Calculated properties

r2SCAN run on amorphous TiO₂, Re incorporated on the Ti site (Re(Ti)), site-averaged, EF at the VBM, relative to hcp Re and ω-Ti (remark: the same calculation in HSE06 failed its lab check; a learned potential made the glass) finished: formation energy (charge +3) = 0.16 eV, formation energy (charge +2) = 1.74 eV, formation energy (charge +1) = 3.83 eV, formation energy (charge 0) = 6.26 eV, formation energy (charge -1) = 9.32 eV
r2SCAN run on amorphous InGaZnO₄, Ag incorporated on the In site (Ag(In)), Δμ_Ag = 0 (fcc), Δμ_In = 0 (tetragonal), EF − E_VBM = 0, site average (remark: the same calculation in HSE06 failed its lab check; a learned potential made the glass) finished: formation energy (charge +1) = 4.76 eV, formation energy (charge 0) = 4.73 eV, formation energy (charge -1) = 5.59 eV, formation energy (charge -2) = 6.94 eV